Computed values

r2SCAN gives calcium titanium tantalum nitride (Ca2TiTa2N5) [R3m] a shear modulus of 159 GPa and a Young modulus of 387 GPa. Meep, on r²SCAN with the gap of HSE06 gives K2BaYSe3I [P2_1/m] a wire-grid PER at 193 nm of 53.1 dB and a pass-axis transmittance of the wire grid at 193 nm of 28 %. HSE06 predicts that AlBAs2 [I-42d] has a net magnetic moment μ of 0.00 μB/atom. r²SCAN, of the electrons alone, at long wavelengths gives ordered Hf0.875Ti0.125O2 [P-4m2] a linear birefringence of 0.006 and a real part of the refractive index of 2.218. r²SCAN+rVV10 predicts that K4Ag2InAlAs4 [C2/m] has a net magnetic moment μ of 0.00 μB/atom. r2SCAN predicts that a (111) slab of iridium zinc gallium germanide (Ir4ZnGa2Ge3) [P2_12_12] has a γ_surf of 1.63 J/m2. r²SCAN+rVV10, for the best-conducting or the mean polarisation gives CuAlOTe [P4/nmm] (remark: above a zero of ε1 at 1.95 eV that is too damped to count) a lowest plasmon energy for the most conductive or the average polarisation of 11.94 eV. r²SCAN+rVV10 predicts that strontium gallium germanide (Sr4Ga8Ge15) [R3] has a mass density of 5.46 g cm⁻³, a decomposition energy ΔE_d (compound minus competing phases) of -6 meV/atom and a cohesive energy (E_coh) of 3.78 eV atom⁻¹. Experimentally, Sr4Ga8Ge15 (Pm-3n) has a density of 5.4 g/cm³ (X-ray density from lattice parameters). r²SCAN+U gives bismuth manganese gallium oxide (BiMnGaO5) [Pbam] an enthalpy of formation of -1.76 eV atom⁻¹. r2SCAN gives potassium barium indium telluride (KBaInTe2) [R3m] a net magnetic moment μ of 0.00 μB/atom. r2SCAN gives a (021) slab of hafnium manganese boride (HfMnB4) [Cmmm] a γ_surf of 2.71 J/m2. r²SCAN+U gives Cu3GeTa2NbO11 [C2/c] a volume of 11.3 Å³ per atom.